DFT-r2SCAN predicts that In3Ag2Co2Sb3 (P3m1) (uniaxial strain ∥ [1-100]: -3.6%) (remark: doubtful) has an E_strained − E_unstrained of 5.090 meV per atom.
PET-OMat-S (machine-learned potential) gives TiCoPtAl (F-43m) (uniaxial [001] strain of +2.4%, laterally clamped) an E_strained − E_unstrained of 5.407 meV per atom and an axial stress under uniaxial loading (tensile positive) of 4.897 GPa.
PET-OMAD-S+D3(BJ) (machine-learned potential) gives InGa6P3As4 (R3m) (under biaxial strain of +3% in the (0001) plane) an E_strained − E_unstrained of 17.95 meV per atom and a mean in-plane stress σ_∥ (positive = tensile) of 4.271 GPa.
DFT-r2SCAN predicts that Ga5Al2P4Sb3 (R3m) (-1.2% biaxial strain in the (10-10) plane) has an E_strained − E_unstrained of 3.111 meV per atom and a mean in-plane stress σ_∥ (positive = tensile) of -1.761 GPa.
PET-MAD-S 1.6+D3(BJ) (machine-learned potential) predicts that WAlO4 (C2/m) (+3% biaxial strain in the (100) plane) has an E_strained − E_unstrained of 23.02 meV per atom and a mean in-plane stress σ_∥ (positive = tensile) of 12.18 GPa.
DFT (LDA) gives Tl3AsS3 (R3m) (under biaxial strain of +0.8% in the (0001) plane) an E_strained − E_unstrained of 0.369 meV per atom and a mean in-plane stress σ_∥ (positive = tensile) of 0.332 GPa.
PET-OMat-S+D3(BJ) (machine-learned potential) gives ordered In0.75Ga0.25Se (P3m1) (uniaxial strain ∥ [11-20]: -2.4%) an E_strained − E_unstrained of 3.121 meV per atom and an axial stress under uniaxial loading (tensile positive) of -1.506 GPa.
vdW-DF3-opt1 predicts that wurtzite InN (P63mc) (+3% shear strain between [11-20] and [1-100]) has an E_strained − E_unstrained of 2.260 meV per atom and a stress in shear of 1.567 GPa.